Simulation summary

crystal & symmetry & case & method & remark & result & measured \\
\hline
zircon-type TaBO$_4$ & - & - & HSE06 & - & calculated minimum vertical gap between the valence and conduction bands 5.30 eV; calculated band-gap energy (incl. SOC) 5.26 eV; theoretical density 8.04 g/cc; decomposition energy (negative if stable) -56 meV atom⁻¹ & density = 7.86 g/cm³ (behierite) \\
Ba$_{13}$Ta$_{16}$O$_{48}$ & P$\bar{6}$m2, No. 187 & neutral Vac$_{\mathrm{O}}$, O-rich & r2SCAN & - & E$_{form}$ 5.89 eV & - \\
Ba$_2$As & R$\bar{3}$m, No. 166 & - & r²SCAN+rVV10 & the magnetic order is undecided & largest atomic magnetic moment 0.05 Bohr magnetons; saturation magnetic polarisation J$_s$ 0.07 T; magnitude of the spin polarization at the Fermi level 45 % & - \\
Sc$_3$Mg$_2$Mo$_6$In$_4$C$_6$ & P$\bar{3}$c1, No. 165 & - & r2SCAN & - & bulk modulus B 126 GPa & - \\